First-principles data

| compound | case | method | remark | distance from the B atom to its nearest neighbour, Be (charge -3) [Å] | displacement of the B atom from the lattice site (charge -3) [Å] |
|---|---|---|---|---|---|
| wurtzite beryllium oxide | substitutional B impurity at the O site | HSE06 | this charge state isn't settled | 1.70 | 0.23 |